Calculated properties

crystal; space group; system; theory; remark; result
N at the Σ5 (310)[001] symmetric tilt grain boundary in fcc Rh; -; interstitial site, solute coverage 1.09 atoms/nm²; r²SCAN; -; "closest N-Rh approach 1.95 Å; q_Bader(N solute) -0.85 e; extra boundary-normal displacement of the grains compared with the clean boundary (positive = expansion) 0.07 Å"
SiH2I2 adsorbed on bare cubic TaN(100), distorted; -; coverage 0.65 per nm², reacted: split into SiH2I (on Ta) and I (on Ta), 1 I-Si bond opened; r²SCAN+rVV10; "this method missed its lab check; the thin slab distorts; the surface is metastable, as it has a lower form; other products may be lower"; reactive adsorption energy relative to the gas-phase molecule (negative = exothermic) -3.74 eV
clean Ru(0001); -; "reaction Hf(NMe2)4 → C8H23HfN4* + H* (by C-H scission; Hf(NMe2)4 = tetrakis(dimethylamido)hafnium) at a full inhibitor layer of chlorotrimethylsilane (bound by SiMe3Cl → SiC3H8Cl* + ½ H2; 1.9 per nm²), less one molecule per cell,, simulation cell cross-section 1.57 nm²"; r²SCAN+rVV10; "the inhibitors move aside, over an unknown barrier; the reference layer relaxed to a lower form"; "Bader charge on the reacting Ru atom in the transition state 0.06 e; Bader charge on the reacting C atom in the transition state 0.21 e; Bader charge on the reacting H atom in the transition state -0.03 e"
a-InGaZnO4 at a low density of 5.53 g/cm³; -; "O atom (bonded to 2 In and 1 Zn; 3.50 Å from the defect) at an O vacancy (charge 0; the missing O was bonded to 2 In and 1 Ga; nearest metals Ga at 1.2 Å, In at 1.8 Å, In at 2.6 Å, Ga at 3.3 Å and Zn at 3.6 Å)"; HSE06 on r²SCAN geometries; "such values missed their lab check; a learned potential made the glass"; ¹⁷O quadrupole coupling C_Q (eQV_zz/h) 4.28 MHz
perovskite SrTiO3 with 4 Ca for Sr in 8 formula units; -; one quasi-random cell, (001) film at -1% biaxial strain, space group Pm; r²SCAN+rVV10; "not checked against measurements; for one orientation of the dopants"; "average distance from Sr to its bonded neighbors 2.657 Å; smallest nearest-neighbor distance around Sr 2.469 Å; effective coordination number of Sr 10.1; largest Sr displacement magnitude u_max from ideal positions 0.12 Å; average distance from Ca to its bonded neighbors 2.526 Å; smallest nearest-neighbor distance around Ca 2.317 Å"
bare α-quartz SiO2(0001), closed by siloxane bridges; -; etch step (*O)4Si + HF(g) + NH3(g) → (*O)3SiF + *OH + NH3(g) (HF breaking the Si-O back bond, with NH3 as the proton's relay), 1.44 nm² cell; RPBE//r²SCAN+rVV10; "r2SCAN+rVV10 missed its lab check on barriers; the products lie above the transition state; the saddle covers only part of the step"; "Ea (from the adsorbed state) 0.36 eV; ETS (relative to separated reactants) -0.06 eV"
outward hydrogen transport at the WSi2(112) surface (tetragonal phase, Si termination); -; 8 H adatoms per cell (9.7 nm⁻²), the most weakly bound one resurfacing from its preferred site at most 2.15 Å deep to its preferred surface site while the rest remain adsorbed; rev-vdW-DF2; not checked against measurements; "overall energy barrier without zero-point correction 0.44 eV; ΔZPE‡ -0.02 eV; pre-exp. factor (300 °C) 9.3e+12 s⁻¹"
gaseous OsF2⁺; -; sextet, cation of: osmium difluoride; ωB97X-D3(BJ); -; zero point energy (ZPE) 0.105 eV
Si(100) (2×1) reconstructed surface with every dimer atom capped by one Cl; -; reaction MoO2Cl2 → MoO2Cl2(Cl)* (in which the surface's Si-Cl bond parts, with what it took from the surface in brackets), in-plane cell area 1.18 nm², pressure of the gas 10 Pa; transition-state theory on optB88-vdW//r²SCAN+rVV10; "r2SCAN+rVV10 missed its lab check on sticking probabilities; the product can fall back, so it assumes a further step that takes 1 s"; "log10 of the net rate per site in s⁻¹ at 150 °C, ignoring competing reactions -8.5; log10 of the net rate per site in s⁻¹ at 250 °C, ignoring competing reactions -9.6; log10 of the net rate per site in s⁻¹ at 350 °C, ignoring competing reactions -10.3; log10 of the net rate per site in s⁻¹ at 450 °C, ignoring competing reactions -10.8"
clean Mo(110); -; "reaction [C6H5N]H* + TaCl5 → [C6H5N]TaCl4* + HCl at a full inhibitor layer of aniline (bound by aniline → C6H6N* + ½ H2; 2.6 per nm²), in-plane cell area 1.54 nm², pressure of the gas 10 Pa"; transition-state theory on rev-vdW-DF2//r²SCAN+rVV10; "not checked against measurements; with estimated vibrations"; "log10 of the net rate per site in s⁻¹ at 250 °C, ignoring competing reactions -4.2; log10 of the net rate per site in s⁻¹ at 400 °C, ignoring competing reactions -3.4; log10 of the net rate per site in s⁻¹ at 550 °C, ignoring competing reactions -2.9"
gas-phase dissociative electron attachment e⁻ + Al(C5Me5)Me → AlMe + C5Me5⁻; -; -; ωB97M-V//ωB97X-D3(BJ); not checked against measurements; Eth (thermochemical, 0 K) 0.52 eV
4H-SiC; -; O at an interstitial site neighboring N at an interstitial site, polytype 4H, total charge Q = -1, local symmetry Cs; PBEsol at r²SCAN's lattice; -; "d(N–C) at the defect 1.415 Å; d(O–C) at the defect 1.420 Å"
bare monoclinic HfO2(001); -; etch step Br2(g) → Br (on 1 Hf and 1 O) + Br (on 2 Hf) (Br2 breaking its Br-Br bond), 1.06 nm² cell; HSE06-D3(BJ)//r²SCAN+rVV10; "not checked against measurements; a higher saddle may lie on the way; the saddle covers only a later part of the step; the surface is metastable, as it has a lower form"; "Ea from the adsorbed state 0.37 eV; ETS relative to the separated reactants -1.24 eV"
beta-Si3N4; -; Bi-for-Si substitution, in the q = -1 charge state; r²SCAN; "such values missed their lab check; the frozen core may make Si's shifts 10 to 20% too large"; "initial-state Si 2p core-level binding energy shift relative to the pristine crystal, averaged over 2 atoms at 2.9 Å from the defect center (lower value of 2 inequivalent site types at that distance) -0.65 eV; initial-state Si 2p core-level binding energy shift relative to the pristine crystal, averaged over 2 atoms at 2.9 Å from the defect center (higher value of 2 inequivalent site types at that distance) -0.52 eV; Si 2p binding-energy shift from the defect-free crystal in the initial-state approximation (average of 2 atoms 3.0 Å from the defect center) -0.59 eV; Si 2p EB(defective) − EB(pristine) in the initial-state picture for an atom 3.7 Å from the defect centre -1.47 eV; Si 2p EB(defective) − EB(pristine) in the initial-state picture for an atom 3.8 Å from the defect centre -1.50 eV"
amorphous multicomponent oxide with In, Ga and Zn cations in a mole ratio of 2:1:2; -; "O atom (bonded to 2 In and 1 Ga; 2.68 Å from the defect) at an O vacancy holding one H (charge -1; as H on metal; the missing O was bonded to 3 In and 1 Ga; nearest metals Ga at 1.6 Å, In at 2.2 Å, In at 2.4 Å, In at 2.5 Å and Ga at 3.4 Å)"; r²SCAN; "such values missed their lab check; a learned potential made the glass; the structure isn't a minimum in HSE06; it may ionize in a larger cell; metals trap two of the electrons, and in HSE06 such forms are almost never as stable as charge +1"; "¹⁷O quadrupole coupling C_Q (eQV_zz/h) 5.41 MHz; electric field gradient asymmetry parameter 0.29"
polar orthorhombic Hf0.25Zr0.75O2 with Ce substituting for 6.25% of the cations; -; relaxed lattice parameters and positions (zero stress), one Zr23Hf7Ce2O64 SQS, no configurational averaging; HSE; not checked against measurements; calculated E_gap (counting any defect levels) 4.11 eV
beta-Ga2O3; C2/m; Ca on Ga's site, octahedral Ga site, charge -1, no free-carrier scattering, 1e20 defects/cm³; PBEsol (partly with r²SCAN force constants) + T-matrix and Boltzmann transport; "the same calculation in r2SCAN missed its lab check on dopants that give free carriers; the longest shear waves are probably too slow"; mode-averaged phonon scattering rate at 1 THz due solely to defect-induced mass disorder 0.016 ns⁻¹
surface reaction CCHCO_ads → CHC_ads + CO_ads over Ir(211); -; -; r²SCAN+rVV10//rev-vdW-DF2; not checked against measurements; reaction energy at infinite separation of the adsorbed species -1.48 eV
gaseous ZnMe(OAc); -; name: (acetato)(methyl)zinc; B2GP-PLYP-D3(BJ)//ωB97X-D3(BJ); not checked against measurements; "vertical ionization energy 10.24 eV; adiabatic ionization energy (AIE) 9.55 eV"
pristine (-111) facet of monoclinic-phase ZrO2; -; ordered monolayer of the carboxylic acid C7H6O2 (R-COOH → RCOO* + H*, R = phenyl, H* on a surface anion), molecular coverage 2.25 nm⁻², 1 per periodic cell; rev-vdW-DF2; -; "mean molecule–substrate bond count 2 per molecule; bond length ⟨r(O_mol–Zr_surf)⟩ 2.24 Å"
Al(N(CH3)2)(Cp)* → Al(Cp)* + N(CH3)2* on Al/Rh-terminated RhAl(110); -; -; harmonic transition-state theory on RPBE//rev-vdW-DF2; -; "log10 of the forward rate constant in s⁻¹ at 200 °C 7.0; log10 of the forward rate constant in s⁻¹ at 300 °C 8.0; log10 of the forward rate constant in s⁻¹ at 400 °C 8.7; common logarithm of the rate constant of the back reaction in s⁻¹ per site, at 300 °C and unit coverages 6.6"
an adlayer of atomic Br on Al-terminated γ-TiAl(110); -; 1.37 nm² cell; rev-vdW-DF2; not checked against measurements; "E_form per adsorbate (mean, 0.7 nm⁻², Br2(g) reference) -1.88 eV; E_form per adsorbate (mean, 2.9 nm⁻², Br2(g) reference) -1.89 eV"
LiF (100) surface; -; reaction Li* + PMe3(g) → Li(PMe3)* at a top Li atom (originally bonded to 5 F), 1.18 nm^2 surface supercell; r²SCAN+rVV10; not checked against measurements; reaction energy of the ligand's uptake -0.43 eV
LuNiAl2; Cmcm; r2SCAN structure, axes a < c < b; r²SCAN with spin–orbit coupling; -; ballistic conductance per unit area across the (111) plane 0.507 ×10¹⁵ S/m²
V_O in a stack of (010) m-HfO2 between Mo(110) electrodes; -; 3-fold Hf-coordinated site in m-HfO2, 9.6 Å from the electrode's outermost plane at interface 2, 9.4×10¹³ cm⁻²; LAK; one site in one model; "defect charge state in electronic equilibrium with the electrode 0.00 e; Bader electron transfer from the defect to the electrode 0.01"
atomic O on the Si-terminated TaSi2(10-12) surface; -; 1.0 O atoms/nm², most stable site; rev-vdW-DF2; -; "maximum host-atom displacement Δr_max 0.74 Å; deformation energy E_def of the host lattice 0.48 eV"
gaseous CuC7H12N3 in the saturated vapor over solid Cu2(C7H12N3)2 (C7H12N3 has SMILES C1CN=C2[N-]CCCN2C1); -; molecular solid, P21/c, 2 f.u. per primitive cell; rev-vdW-DF2; "this method missed its lab check on differences between like compounds; melting and decomposition are ignored; this method overstates metal-organics' vapor pressures, on average over tenfold; a very soft mode may overstate the entropy and pressure; this functional's sublimation energies depend on the pseudopotentials"; mol. frac. at temp. where VP is 1 Torr 6.6e-14
m-HfO2 (-111) slab in vacuum (P21/c, 6 cation layers); -; bare, doped with 1 La for Hf and 1 interstitial H per 44 Å² cell, dopants in the second cation layer; one-shot HSE06 on r²SCAN+rVV10 orbitals and geometries; "not checked against measurements; the k-mesh can miss a band edge"; "IE (dopant-side face) 7.81 eV; ionisation energy of the far face 7.15 eV; electron affinity of the surface near the dopants 2.82 eV; χ (surface far from the dopants) 2.16 eV; calculated E_gap (counting any surface states) 4.99 eV"
O-site N in amorphous In-Zn mixed oxide ([In]:[Zn] = 1:2); -; at an O site with original Zn–O bonds of 1.96 and 2.03 Å and In–O bonds of 2.06 and 2.46 Å; HSE; "a learned potential made the glass; not checked against measurements, and a related check on crystals missed; one site in one model"; "ΔE_rxn of O vacancy filling (½N2 reference, charge 0 → -1, EF = EC, negative when favored) 1.52 eV; ΔE_rxn of O vacancy filling (½N2 reference, charge +2 → -1, EF = EC, negative when favored) -0.40 eV"
H/Si(001)-(2×1) with one subsurface P atom under the active site; -; "reaction SiH4(g) + H* → SiH3* + H2(g) (exchange with a surface group; the molecule's Si atom gives one of its own H atoms to the leaving group, and takes the surface's) at a surface Si atom, periodic surface cell, 2.36 nm²"; rev-vdW-DF2//r²SCAN+rVV10; not checked against measurements; "Ea from the adsorbed state 2.31 eV; TS energy vs. separated reactants 2.11 eV; reverse barrier from the adsorbed products 2.34 eV; overall energy barrier including desorption (largest rise from any state to a later one) 2.31 eV"
a free-standing (110) film of 10 cation layers cut from rock salt (Fm-3m) MgO; -; 2×2 cell, with 3 H2O taken up on each face per 50 Å² cell; one-shot HSE06 on r²SCAN+rVV10 orbitals and geometries; "not checked against measurements; sensitive to the arrangement of H; the k-mesh can miss a band edge"; "EEA from the bulk CB edge on the high-vacuum-level side of the film 0.00 eV; E_vac − E_CBM(bulk) at the face with the lower vacuum level -0.14 eV"
bare Cu(111); -; "reaction AlMe2(OiPr) → AlMe(OiPr)* + Me* (AlMe2(OiPr) = isopropoxodimethylaluminium) at a full inhibitor layer of acetylacetone (enol) (bound by Hacac → C5H7O2* + ½ H2; 2.7 per nm²), 1.48 nm² cell"; r²SCAN+rVV10; "not checked against measurements; the inhibitors move aside, over an unknown barrier"; ΔE, separated reactants → adsorbed products -1.49 eV